Calculated properties

zircon-type HfSiO4, Na_{i} center, chemical potentials referenced to the elemental phases
functional: r2SCAN with HSE06 band edges
remark: a lower state may be missing; not checked against measurements
formation energy with Fermi level in mid gap: 1.48 eV
most stable charge with Fermi level in mid gap: 1 e